Calculated properties

At the r²SCAN+rVV10 level, the etch step (*O)3SiF + HF(g) → (*O)2SiF2 + *OH (HF breaking the Si-O back bond) on α-cristobalite SiO2(101) with 4.9 single silanols per nm² (1.63 nm² cell) (remark: this method missed its lab check on barriers) shows an activation barrier (from the adsorbed state) of 1.52 eV, a transition-state energy (relative to the separated reactants) of 0.85 eV and a reverse barrier of 0.80 eV.

According to r²SCAN on r²SCAN+rVV10 geometries, a surface Ru atom (bonded to O and 9 Ru, and to 2 C and Cr of the adsorbate; 0.9 Å below the adsorbate-free surface's top heavy atom) beside reacted Cr(CO)6 (split into C5CrO5 (on Ru) and CO (on Ru)) on (2×2)-O_hcp/Ru(0001) at θ_O = 0.25 (coverage 0.99 per nm²) (remark: other products may be lower) has a Bader charge of Ru (ground state) of 0.34 e and a Bader charge of Ru (with the core hole, counting its charge) of 0.02 e.

According to PBEsol, Hf2PdSb3 (space group P-4m2, tetragonal) (r2SCAN structure) has a ballistic conductance per area (across the (001) plane) of 0.194 ×10¹⁵ S/m², a ballistic conductance per area (across the (100) plane) of 0.474 ×10¹⁵ S/m², a ballistic conductance per area (across the (110) plane) of 0.416 ×10¹⁵ S/m², a ballistic conductance per area (across the (101) plane) of 0.447 ×10¹⁵ S/m² and a ballistic conductance per area (across the (111) plane) of 0.407 ×10¹⁵ S/m².

According to ωB97M-V//r²SCAN+rVV10, the etch reaction InF3(s) + 2 pyridine(g) → InF3(py)2(g) (py = pyridine) of InF3(s) (space group R-3c) (remark: only r2SCAN+rVV10 has a lab check's verdict) has an overall reaction energy per atom removed of 0.72 eV.